Calculated properties

HSE06 predicts that Zr replacing Al adjacent to B replacing Al in w-AlN (charge 0, spin 1/2, about C1 symmetry, nucleus: Al with 4 N at 1.87 to 1.91 Å, 3.03 Å from the atom with the most spin) has a ²⁷Al C_Q of -3.03 MHz, an EFG asymmetry parameter η of 0.39, a ∫(ρ↑ − ρ↓) dV over the atom's Voronoi cell of 0.013 electrons, an integrated s spin density inside the atomic PAW sphere of 0.004 electrons and a d-orbital spin population in the atom's PAW sphere of 0.005 electrons.

HSE06 predicts that Ag replacing Al in alpha-Al2O3 [R-3c, rhombohedral] (charge 0, spin 1, about C3 symmetry, nucleus: Al with 6 O at 1.86 to 1.99 Å, 2.72 Å from the atom with the most spin) has a ²⁷Al C_Q of 3.25 MHz, an EFG asymmetry parameter η of 0.00, a ∫(ρ↑ − ρ↓) dV over the atom's Voronoi cell of -0.005 electrons, an integrated s spin density inside the atomic PAW sphere of -0.001 electrons, a p contribution to the site's PAW-sphere spin magnetisation of -0.002 electrons and a d-orbital spin population in the atom's PAW sphere of -0.001 electrons.